Within ωB97M-V//ωB97X-D3(BJ), the loss of Cl⁻ from SiCl(NH2)2 on gas-phase electron attachment to leave neutral Si(NH2)2 (remark: not checked against measurements) is found to have a 0 K thermochemical limit for the reaction of -0.95 eV.

the gas-phase dissociative electron attachment e⁻ + NbO2F → NbOF + O⁻ was studied in B2GP-PLYP-D3(BJ)//ωB97X-D3(BJ) (remark: not checked against measurements), where its 0 K thermochemical limit for the reaction equals 5.57 eV.

Within r2SCAN-D4//ωB97X-D3(BJ), the gas-phase dissociative electron attachment e⁻ + SiF2I2 → SiF2I + I⁻ (remark: not checked against measurements) is found to have a 0 K thermochemical limit for the reaction of 0.08 eV.

Within B2GP-PLYP-D3(BJ)//ωB97X-D3(BJ), the gas-phase dissociative electron attachment e⁻ + GeMeCl → GeCl + CH3⁻ (remark: not checked against measurements) is found to have a 0 K thermochemical limit for the reaction of 2.72 eV.

the gas-phase ion-pair formation e⁻ + Zr(NH2)2(NMe2) → Zr(NH2)(NMe2)⁺ + NH2⁻ + e⁻ was studied in PBE0-D3(BJ)//ωB97X-D3(BJ) (remark: not checked against measurements), where its 0 K thermochemical limit for the reaction equals 9.50 eV.

the loss of F⁻ from C2F5I on gas-phase electron attachment to leave neutral CF3CFI (parent molecule: pentafluoroiodoethane) was studied in PBE0-D3(BJ)//ωB97X-D3(BJ) (remark: not checked against measurements), where its 0 K thermochemical limit for the reaction equals 1.48 eV.

the gas-phase dissociative ionization e⁻ + InMe2(NMe2) → InMe(NMe2) + CH3⁺ + 2 e⁻ was studied in ωB97M-V//ωB97X-D3(BJ) (remark: not checked against measurements), where its 0 K thermochemical limit for the reaction equals 12.52 eV.

Within B2GP-PLYP-D3(BJ)//ωB97X-D3(BJ), the gas-phase dissociative electron attachment e⁻ + c-C4H7F → C4H7⁻ (SMILES [CH]1CCC1) + F (parent molecule: fluorocyclobutane) (remark: not checked against measurements) is found to have a 0 K thermochemical limit for the reaction of 5.05 eV.

Within PBE0-D3(BJ)//ωB97X-D3(BJ), the gas-phase ion-pair formation e⁻ + In(acac) → In⁺ + acac⁻ + e⁻ (acac: acetylacetonato) (remark: not checked against measurements) is found to have a 0 K thermochemical limit for the reaction of 6.92 eV.

the gas-phase dissociative ionization e⁻ + HNO3 → NO3⁺ (as loosely held pieces) + H + 2 e⁻ (parent molecule: nitric acid) was studied in B2GP-PLYP-D3(BJ)//ωB97X-D3(BJ) (remark: this method's mean absolute error is over its lab check's limit), where its 0 K thermochemical limit for the reaction equals 15.49 eV.

Within B2GP-PLYP-D3(BJ)//ωB97X-D3(BJ), the gas-phase dissociative ionization e⁻ + ScBr → Sc⁺ + Br + 2 e⁻ (remark: not checked against measurements; includes a large, rough spin-orbit shift; a ground state's spin is unsure) is found to have a 0 K thermochemical limit for the reaction of 10.28 eV.

the gas-phase dissociative ionization e⁻ + CuCp(OH) → Cu(OH) + Cp⁺ + 2 e⁻ was studied in B2GP-PLYP-D3(BJ)//ωB97X-D3(BJ) (remark: not checked against measurements; the double hybrid and the other functionals disagree), where its 0 K thermochemical limit for the reaction equals 9.59 eV.

the polar dissociation of an isolated CrCl3 molecule to CrCl2⁺ and Cl⁻ by electron impact was studied in ωB97M-V//ωB97X-D3(BJ) (remark: not checked against measurements), where its 0 K thermochemical limit for the reaction equals 9.05 eV.

Within PBE0-D3(BJ)//ωB97X-D3(BJ), the gas-phase ion-pair formation e⁻ + Zr(NH2)(NMe2)2 → Zr(NMe2)2⁺ + NH2⁻ + e⁻ (remark: not checked against measurements) is found to have a 0 K thermochemical limit for the reaction of 9.25 eV.

Within ωB97M-V//ωB97X-D3(BJ), the polar dissociation of an isolated GeHF3 molecule to GeF3⁺ and H⁻ by electron impact (remark: not checked against measurements) is found to have a 0 K thermochemical limit for the reaction of 12.92 eV.

Within CCSD(T)//ωB97X-D3(BJ), O-atom loss on electron ionization of gaseous Ta(O)H (products: TaH⁺ + O + 2 e⁻) (remark: not checked against measurements; a large triples correction; a ground state's spin is unsure) is found to have a 0 K thermochemical limit for the reaction of 15.31 eV.